HSE06 hybrid DFT gives the (B_C + Mg_Si) complex in 4H-SiC (P6_3mc, #186) (on the hexagonal site of Si and the quasi-cubic site of C, net spin 1 μB at charge 0 and 0 μB at charge -1) (remark: one charge is never the lowest (negative U)) an acceptor ionization energy (0/1-) of 0.65 eV and a charge-state transition level (0/1-) under the CBM of 2.49 eV.